DFT results

MgCrO3 [#221], constrained to the MgVO3 lattice; PBE; net magnetization 0.40 μB/atom
Sc2YAlO6 [#146]; PBE0; calculated direct band gap 7.116 eV
MgLaLuO4 [#107]; PBEsol; calculated electronic band gap 2.83 eV
GeSi7C7Sn [#156], uniaxial [0001] strain of +1%, laterally clamped; r²SCAN; calculated electronic band gap 0.00 eV
ordered Ba0.5Sr0.5MnO3 [#194]; r²SCAN; largest local magnetic moment (spin contribution) 2.790 Bohr magnetons
Ba2LaRuO6 [#148], under an applied pressure of 2.5 GPa; PBE; lattice parameter along the a axis 6.091 Å; lattice parameter c 14.69 Å; ρ_calc 6.446 g/cm^3; mean nearest-neighbor separation 2.171 Å; minimum first-shell distance around O 1.970 Å; longest O bond length in the first coordination shell 1.970 Å
PbCdSe2 [#123]; PBEsol; Θ_D (elastic) 210.9 K
RuNiAl2 [#123], (001) in-plane biaxial strain of -1.6%; MACE-MPA-0 (machine-learned potential); V/N 12.6 Å^3/atom
ordered In0.5Al0.5P [#31]; PBE; V/N 23.5 Å^3/atom
ReSSe [#164]; LDA; formation enthalpy -0.33 eV per atom
NiHf2 [#225]; vdW-DF-C09; density of electronic states g(E) within roughly 0.2 eV on either side of the Fermi level 1.539 states/eV per atom
Pb3V2O7 [#139]; r²SCAN; V/N 12.7 Å^3/atom